Calculated properties

When a •Si≡O3 center with F added close to the SiO2/4H-SiC{0001} interface (4.6 Å into the amorphous SiO2 from interface 1, the Si face, (0001), of 4H-SiC against SiO2) is calculated with r²SCAN (remark: one site in one model; the site was built around H, so may be tight; a lower structure may be missing; not checked against measurements), the binding energy (positive if bound) relative to interstitial F 3.2 Å into the amorphous SiO2 (Fermi level at the VBM of 4H-SiC) is 4.42 eV, the binding energy (positive if bound) relative to interstitial F 3.2 Å into the amorphous SiO2 (Fermi level at mid-gap of 4H-SiC) is 4.42 eV and the binding energy (positive if bound) relative to interstitial F 3.2 Å into the amorphous SiO2 (Fermi level at the CBM of 4H-SiC) is 3.32 eV.